First-principles data

Crystal  System  Method  Remark  Result
bare Cu(111) surface  reaction [C6H5S]* + Ru(EtCp)2 → EtCp* + [C6H5S]Ru(EtCp) (Ru(EtCp)2 = bis(ethylcyclopentadienyl)ruthenium) at a full inhibitor layer of benzenethiol (bound by PhSH → C6H5S* + ½ H2; 5.4 per nm²), less one molecule per cell,, surface cell area 1.48 nm²  optB88-vdW//r2SCAN+rVV10  not checked against measurements; a higher saddle may lie on the way; an inhibitor lifts off the surface, over an unknown barrier; from a constrained structure, not a true saddle  apparent barrier (transition state vs. separated reactants) 2.49 eV; ETS − EIS, with the adsorbed state as initial state (IS) 3.24 eV
amorphous Al2O3 with 7.2 OH per nm²  reaction O-H* + MoCl5 → O-MoCl4* + HCl at a full inhibitor layer of pivalic acid (bound by tBuCOOH + OH* → C5H9O2* + H2O; 3.6 per nm²), 1.11 nm² cell  optB88-vdW//r2SCAN+rVV10  not checked against measurements; from a constrained structure, not a true saddle; one patch of a glass that a learned potential made; the slab has a lower form  apparent barrier (transition state vs. separated reactants) 4.02 eV; ETS − EIS, with the adsorbed state as initial state (IS) 4.58 eV; TS energy on the inhibited surface relative to that on the uninhibited surface, each at its best site 5.25 eV